DFT results

CuSn4Se4I (space group P3m1) by HSEsol => calculated smallest direct gap 0.61 eV, volumetric mass density 6.14 g cm⁻³, energy relative to competing phases 62 meV atom⁻¹